compound	symmetry	functional	mean atomic volume [Å3/atom]
monoclinic Lu3LaS6	#11	r2SCAN	22.9